solid C3H9B3Cl3N3 (SMILES CN1B(Cl)N(C)B(Cl)N(C)B1Cl), molecular crystal, space group P-1, 4 formula units per primitive cell / r2SCAN-D4//rev-vdW-DF2 (remark: the same calculation in rev-vdW-DF2 missed its lab check on differences between like compounds) / static-lattice sublimation energy: 89.3 kJ/mol / sublimation enthalpy ΔH_sub at 298 K: 84.9 kJ/mol / D4 contribution to ΔE_sub (static): 55.6 kJ/mol
solid Ti(C11H19NSi)Cl2 (C11H19NSi has SMILES CC(C)(C)[N-][Si](C)(C)c1ccc[cH-]1), molecular crystal, space group P-1, 2 formula units per primitive cell, an ordered model of a disordered crystal / r2SCAN+rVV10//rev-vdW-DF2 (remark: the same calculation in rev-vdW-DF2 missed its lab check on differences between like compounds) / static-lattice sublimation energy: 107.6 kJ/mol / latent heat of sublimation at 298 K, estimated by subtracting 2RT from the static energy: 102.6 kJ/mol
solid Hf(C15H27NSi)(C5H5)(Me) (C15H27NSi has SMILES Cc1c(C)c(C)[c-]([Si](C)(C)[N-]C(C)(C)C)c1C), molecular crystal, space group Pna21, 4 formula units per primitive cell, hypothetical packing copied from the Zr analogue, an ordered model of a disordered crystal / r2SCAN+rVV10//rev-vdW-DF2 (remark: the same calculation in rev-vdW-DF2 missed its lab check on differences between like compounds) / static-lattice sublimation energy: 128.3 kJ/mol / latent heat of sublimation at 298 K, estimated by subtracting 2RT from the static energy: 123.3 kJ/mol
solid Zr(C8H14NO2)2(OiPr)2 (C8H14NO2 has SMILES CCN(CC)C(=O)C=C(C)[O-]), molecular crystal, space group P21/c, 4 formula units per primitive cell / PBE0-D4//rev-vdW-DF2 (remark: the same calculation in rev-vdW-DF2 missed its lab check on differences between like compounds) / static-lattice sublimation energy: 148.9 kJ/mol / latent heat of sublimation at 298 K, estimated by subtracting 2RT from the static energy: 143.9 kJ/mol / D4 contribution to ΔE_sub (static): 155.6 kJ/mol
sublimation 1/2 Al2(OtBu)6(s) → AlC12H27O3(g), molecular crystal, space group P-1, 1 formula unit per primitive cell, hypothetical packing copied from the In analogue, an ordered model of a disordered crystal / rev-vdW-DF2 (remark: this method missed its lab check on differences between like compounds; this functional's sublimation energies depend on the pseudopotentials) / static-lattice sublimation energy: 203.8 kJ/mol / sublimation enthalpy ΔH_sub at 298 K: 199.5 kJ/mol
ZrBr₄ in solid form, molecular crystal, space group Pa-3, 8 formula units per primitive cell, hypothetical packing copied from the Ti analogue / r2SCAN+rVV10//rev-vdW-DF2 (remark: the same calculation in rev-vdW-DF2 missed its lab check on differences between like compounds; the real compound may be bridged, and far less volatile) / static-lattice sublimation energy: 62.5 kJ/mol / sublimation enthalpy ΔH_sub at 298 K: 57.5 kJ/mol
sublimation of Mn₂(CO)₁₀, molecular crystal, space group C2/c, 2 formula units per primitive cell / r2SCAN-D4//rev-vdW-DF2 (remark: the same calculation in rev-vdW-DF2 missed its lab check on differences between like compounds) / static-lattice sublimation energy: 88.1 kJ/mol / sublimation enthalpy ΔH_sub at 298 K: 83.3 kJ/mol / D4 contribution to ΔE_sub (static): 60.1 kJ/mol
solid Mo(C12H21N2)2(NtBu)O (C12H21N2 has SMILES Cc1c(C(C)(C)C)n[n-]c1C(C)(C)C), molecular crystal, space group P-1, 4 formula units per primitive cell / r2SCAN-D4//rev-vdW-DF2 (remark: the same calculation in rev-vdW-DF2 missed its lab check on differences between like compounds) / static-lattice sublimation energy: 145.0 kJ/mol / latent heat of sublimation at 298 K, estimated by subtracting 2RT from the static energy: 140.1 kJ/mol / D4 contribution to ΔE_sub (static): 104.3 kJ/mol
solid Mo(C6H6)2, molecular crystal, space group Pa-3, 4 formula units per primitive cell, hypothetical packing copied from the Cr analogue / PBE0-D4//rev-vdW-DF2 (remark: the same calculation in rev-vdW-DF2 missed its lab check on differences between like compounds; the crystal wasn't fully relaxed) / static-lattice sublimation energy: 85.5 kJ/mol / sublimation enthalpy ΔH_sub at 298 K: 80.7 kJ/mol / D4 contribution to ΔE_sub (static): 98.4 kJ/mol
solid Sc(C5H7O3)3 (C5H7O3 has SMILES COC(=O)C=C(C)[O-]), molecular crystal, space group P-1, 2 formula units per primitive cell, hypothetical packing copied from the Al analogue / PBE0-D4//rev-vdW-DF2 (remark: the same calculation in rev-vdW-DF2 missed its lab check on differences between like compounds) / static-lattice sublimation energy: 125.0 kJ/mol / latent heat of sublimation at 298 K, estimated by subtracting 2RT from the static energy: 120.0 kJ/mol / D4 contribution to ΔE_sub (static): 133.6 kJ/mol
Fe(PH₃)(CO)₄ in solid form, molecular crystal, space group Cc, 2 formula units per primitive cell / PBE0-D4//rev-vdW-DF2 (remark: the same calculation in rev-vdW-DF2 missed its lab check on differences between like compounds) / static-lattice sublimation energy: 80.3 kJ/mol / sublimation enthalpy ΔH_sub at 298 K: 74.1 kJ/mol / D4 contribution to ΔE_sub (static): 78.0 kJ/mol
solid W(C20H30Si)H2 (C20H30Si has SMILES Cc1c(C)c(C)[c-]([Si](C)(C)[c-]2c(C)c(C)c(C)c2C)c1C), molecular crystal, space group P-1, 4 formula units per primitive cell / r2SCAN-D4//rev-vdW-DF2 (remark: the same calculation in rev-vdW-DF2 missed its lab check on differences between like compounds) / static-lattice sublimation energy: 117.4 kJ/mol / latent heat of sublimation at 298 K, estimated by subtracting 2RT from the static energy: 112.4 kJ/mol / D4 contribution to ΔE_sub (static): 82.2 kJ/mol
solid Pt(acac)2, molecular crystal, space group P-1, 1 formula unit per primitive cell / r2SCAN+rVV10//rev-vdW-DF2 (remark: the same calculation in rev-vdW-DF2 missed its lab check on differences between like compounds) / static-lattice sublimation energy: 138.4 kJ/mol / sublimation enthalpy ΔH_sub at 298 K: 133.4 kJ/mol
sublimation Cu4(C6H15SSi)4(s) → Cu4(C6H15SSi)4(g) (C6H15SSi has SMILES CC(C)(C)[Si](C)(C)[S-]), molecular crystal, space group P-1, 2 formula units per primitive cell / rev-vdW-DF2 (remark: this method missed its lab check on differences between like compounds; this functional's sublimation energies depend on the pseudopotentials) / static-lattice sublimation energy: 201.3 kJ/mol / latent heat of sublimation at 298 K, estimated by subtracting 2RT from the static energy: 196.3 kJ/mol / cohesive energy of the crystal relative to unrelaxed molecules: 234.2 kJ/mol / molecular relaxation energy (gas-phase minimum minus isolated molecule at its crystal geometry): -32.9 kJ/mol
solid Pt(C10H5F7NO)2 (C10H5F7NO has SMILES [O-]C(=Cc1ccccn1)C(F)(F)C(F)(F)C(F)(F)F), molecular crystal, space group P21/c, 2 formula units per primitive cell, hypothetical packing copied from the Pd analogue / r2SCAN-D4//rev-vdW-DF2 (remark: the same calculation in rev-vdW-DF2 missed its lab check on differences between like compounds) / static-lattice sublimation energy: 157.3 kJ/mol / latent heat of sublimation at 298 K, estimated by subtracting 2RT from the static energy: 152.4 kJ/mol / D4 contribution to ΔE_sub (static): 101.4 kJ/mol
solid Ni(C4H11NO)(acac)2 (C4H11NO has SMILES CN(C)CCO), molecular crystal, space group P-1, 2 formula units per primitive cell / r2SCAN+rVV10//rev-vdW-DF2 (remark: the same calculation in rev-vdW-DF2 missed its lab check on differences between like compounds) / static-lattice sublimation energy: 161.6 kJ/mol / sublimation enthalpy ΔH_sub at 298 K: 156.6 kJ/mol